Calculated properties

[r2SCAN+rVV10] a 6-layer stack of InSe in AbbA BccB CaaC AbbA BccB CaaC stacking, sites lettered from the bottom, anions in capitals (remark: not checked against measurements): VBM weight on layer 6 from the bottom = 6 %, E_C(Γ) − E_vac,top = -4.596 eV, fraction of the CBM probability density in layer 1 from the bottom = 9 %, fraction of the CBM probability density in layer 2 from the bottom = 17 %, fraction of the CBM probability density in layer 3 from the bottom = 22 %, fraction of the CBM probability density in layer 4 from the bottom = 23 %